r2SCAN predicts that La5NiIn2 [Pbam] has a width of hyperbolic range of 0.00 eV and a mean interband ε2 from 800 to 2500 nm of 41.